First-principles data

r2SCAN+rVV10 gives SnLaCsBr6 [P312] a magnitude of C_Q(Br) of 68.8 MHz and a highest zero-field quadrupole resonance frequency of the Br nuclei of 38.0 MHz.